DFT results

Compound, Symmetry, Functional, Remark, Result
HgCd2, "I4/mmm, No. 139", PBEsol + Boltzmann transport with electron-phonon scattering, the same calculation in r2SCAN missed its lab check on Hall coefficients for a constant mean free path; the functionals disagree on the Hall coefficient's sign, ordinary weak-field Hall coefficient at 295 K (negative if electron-like) (field along a) 0.268 ×10⁻¹⁰ m³/C; ordinary weak-field Hall coefficient at 295 K (negative if electron-like) (field along c) -0.301 ×10⁻¹⁰ m³/C; ordinary weak-field Hall coefficient at 295 K (negative if electron-like) (averaged over directions) 0.078 ×10⁻¹⁰ m³/C; phonon-limited Hall mobility at 295 K (from the means over directions) 0.70 cm²/(V s)
gas-phase dissociative electron attachment e⁻ + SiMe3(NH2) → SiMe3⁻ + NH2, -, CCSD(T)//ωB97X-D3(BJ), not checked against measurements, thermochemical threshold energy at 0 K 3.73 eV